compound, case, functional, remark, ground-state q_Bader(Al) [e], "Bader charge on core-ionised Al, counting the hole's positive charge [e]"
clean α-Al2O3(0001) surface, "surface Al atom (bonded to 3 O, and to Cl of the adsorbate; 0.3 Å above the adsorbate-free surface's top heavy atom) beside intact adsorbed MoOCl4, coverage 0.73 per nm²", r²SCAN on r²SCAN+rVV10 geometries, "partly dissociated, with a bond stretched by over 18%; a bond of the surface opens", 2.47, 2.85